DFT results

| formula | symmetry | functional | result |
|---|---|---|---|
| Ca2Au3Al4Ge | P-4m2 | r2SCAN meta-GGA | energy of formation -0.61 eV/atom |
| C13H19AlCl2N2 | C2/c | r2SCAN+rVV10 | mean Bader charge (N) -1.51 e; mean Bader charge (H) 0.03 e; mean Bader charge (Al) 2.47 e; mean Bader charge (C) 0.13 e; mean Bader charge (Cl) -0.83 e |